H interstitial near the amorphous Al$_{2}$O$_{3}$/amorphous SiO$_{2}$ interface, host a-SiO$_{2}$, depth from interface 2: 4.3 Å, bonded neighbors: 1 O at q = +1, 1 Si at q = -1, Fermi level: VBM of a-Al$_{2}$O$_{3}$, reservoir: H$_{2}$ molecules
functional: r²SCAN
remark: one site in one model; its depth differs with its charge; not checked against measurements
E^f (q = +1): -1.74 eV

rock salt-type AlN:Ca,Sn (8.33% Ca, 8.33% Sn, relative to all cations), fully relaxed, single Al$_{40}$Ca$_{4}$Sn$_{4}$N$_{48}$ SQS
functional: r2SCAN+rVV10
CN_eff(Al): 5.7
mean bond length around Al: 2.048 angstrom
CN_eff(Sn): 5.8
mean bond length around Sn: 2.134 angstrom
CN_eff(Ca): 5.9
mean bond length around Ca: 2.248 angstrom